First-principles data

At the PBEsol level, TaBiP<sub>2</sub>O<sub>10</sub> in Pm, monoclinic (with the lattice vectors of TaBiV<sub>2</sub>O<sub>10</sub>) (remark: doubtful) shows a mean density of states in a window of roughly ±0.4 eV centred on E<sub>F</sub> of 0.327 states/eV per atom. According to r2SCAN+D3(BJ)+SOC, W<sub>2</sub>AlN<sub>3</sub> in P3m1, trigonal has a mean density of states in a window of roughly ±0.4 eV centred on E<sub>F</sub> of 0.522 states/eV per atom.